Computed values

V_In–2H complex near the interface of a-HfO2 on a-In3GaZn2O8, within non-crystalline In3GaZn2O8, 3.2 Å from interface no. 1 | DFT-r2SCAN (remark: one site in one model; not checked against measurements) | binding energy, positive = bound, referenced to 2 separate H interstitial atoms 6.3 Å into the amorphous In3GaZn2O8, at E_F = E_mid(a-In3GaZn2O8) 1.95 eV | binding energy (positive if bound) relative to 2 separate atoms of interstitial H 6.3 Å into the amorphous In3GaZn2O8, Fermi level at the CBM of amorphous In3GaZn2O8 2.32 eV